Simulation summary

According to LAK on r2SCAN geometries, GaSb (F-43m) with 6.25% of the Sb atoms replaced by Se (1.1×10²¹ cm⁻³) (non-SOC calculation, ordered array of charge-neutral dopants, undoped r2SCAN+rVV10 cell parameters) (remark: not checked against measurements) has an impurity scattering potential for electrons (rms matrix element times cell volume) at q = 1.03 Å⁻¹ and 0.17 eV from the conduction band edge of 92 eV Å³.

At the RPBE level, PH₃/TaC(100), clean surface (molecularly adsorbed at 0.78 per nm²) shows a d_min(P_ads-Ta_surf) of 2.67 Å.

According to r2SCAN meta-GGA, an In atom (bonded to 5 O; 3.69 Å from the defect) at an O vacancy (charge +2; the missing O was bonded to 1 In and 2 Ga; nearest metals Ga at 2.1 Å, Ga at 2.2 Å, In at 2.8 Å, In at 3.4 Å and In at 3.5 Å) in amorphous In-Ga-Zn oxide (In:Ga:Zn = 3:1:1) (remark: not checked against measurements; a learned potential made the glass; without the cell's charged background, about 0.2 eV higher per unit of positive charge; with the core hole its sign may differ) has an In 1s BE shift (initial state only) vs. mean In BE of the defect-free film of -0.28 eV and an In 1s binding energy shift in the initial-state approximation, relative to the same atom without the defect of 0.03 eV.

At the ωB97M-V/SMD//B3LYP-D4 level, the aqueous first transition state for cleaving the Ge-Si bond of Ge(OH)₃-SiH₃ (a SiGe cluster) by acid hydrolysis involving H₃O⁺ (3 further explicit waters, etchant at 1 mol/L, dissociative path; at this point: Ge-Si breaks and H transfer) shows a Wiberg bond index (WBI) for the Ge-Si bond to the departing group of 0.37, an IAO atomic charge at the Ge centre of 1.57 e and a partial charge on the leaving silicon from intrinsic atomic orbital analysis of 0.59 e.